Computed values

When SiH2I2* → SiHI2* + H* on I-precovered, Si-terminated TaSi2(10-12) (6.5 I/nm²) (1.53 nm² cell) is calculated with RPBE//rev-vdW-DF2 (remark: the barrier may be far too high, as the path may not begin at the reactant's lowest pose; the surface itself rearranges; the search may have missed a lower arrangement of the layer; a lower path, on which other bonds change too, may exist; any barrier to entering the layer is left out), the energy of the transition state relative to the gas-phase reactant is 3.54 eV. When a Ga atom (bonded to 4 O at 1.85 to 1.87 Å) in amorphous Ga-Zn oxide (Ga:Zn = 1:1) (defect-free, quenched sample 5) is calculated with HSE06 on r2SCAN geometries (remark: such values missed their lab check; a learned potential made the glass), the quadrupole coupling C_Q of ⁷¹Ga is 7.4 MHz. We ran r2SCAN meta-GGA on cleavage through a sheet of interstitial H in the (100) plane of Mo (Im-3m) (2.52 H per nm² or 1 per 4 primitive cells of the plane, neutral cell, cut between atomic planes 1.58 Å apart, with H on the relaxed surface after cleaving) (remark: r2SCAN probably overstates the clean faces' magnetism) and found that its Bader charge of H is -0.48 e, its shortest H-Mo distance is 1.922 Å and its height of H above the outermost host atom is 1.42 Å. When gaseous CoF2(NH2) (name: amidodifluorocobalt) is calculated with G0W0@ωB97X-D3(BJ)//ωB97X-D3(BJ) (remark: not checked against measurements), the binding energy of occupied level 19 (counted from the highest, with levels of like energy grouped) is 17.2 eV, the binding energy of occupied level 20 (counted from the highest, with levels of like energy grouped) is 17.5 eV, the binding energy of occupied level 21 (counted from the highest, with levels of like energy grouped) is 17.8 eV, the binding energy of occupied level 22 (counted from the highest, with levels of like energy grouped) is 18.1 eV, the binding energy of occupied level 23 (counted from the highest, with levels of like energy grouped) is 27.3 eV and the binding energy of occupied level 24 (counted from the highest, with levels of like energy grouped) is 28.2 eV. When an AbC CaB-derived SnSSe/PtSe2 bilayer with the upper SnSSe layer translated by 5/12 of the long diagonal, Se-Sn-S from the bottom (sites lettered from the bottom, anions in capitals, strained to a common lattice, AbC AbC is at 1/3) is calculated with r2SCAN+rVV10 (remark: not checked against measurements), the energy relative to AbC AbC stacking is 9.68 meV per unit cell, the interlayer spacing between the facing atomic planes is 3.156 Å and the electrostatic potential step (vacuum above minus below) is -178.7 mV. When V_O near the interface of m-HfO2 (001) over amorphous SiO2 (0.8 Å into the monoclinic HfO2 from interface 2, total charge 0, reaction: among the atoms of the O vacancy + H2, a step that forms Hf-H) is calculated with HSE06 hybrid DFT (remark: one path at one site in one model; the start was held apart, and is no minimum; not checked against measurements), the energy of the initial state relative to the neutral site alone and H2 in the gas is -0.36 eV. When a near-interface V_As–F defect at Al2O3 on the cation-terminated In0.5Ga0.5As(001) surface (7.9 Å into the In0.5Ga0.5As from interface 1, the upper cation-terminated (001) face of In0.5Ga0.5As against Al2O3) is calculated with r2SCAN meta-GGA (remark: one site in one model; not checked against measurements), the passivation reaction energy (negative if exothermic) exchanging atoms with F2 molecules (Fermi level at mid-gap of In0.5Ga0.5As) is -3.94 eV and the passivation reaction energy (negative if exothermic) from HF, releasing 1/2 H2 (Fermi level at mid-gap of In0.5Ga0.5As) is -1.13 eV. We ran RPBE//rev-vdW-DF2 on SiH4(ads) on C54-TiSi2(111) (Si-term., 6.6 I/nm² preadsorbed) (1.36 nm² cell) (remark: the same calculation in rev-vdW-DF2 missed its lab check on clean surfaces; the surface itself rearranges; an adsorbed state may be short-lived) and found that its adsorption energy (negative if bound) is 0.12 eV.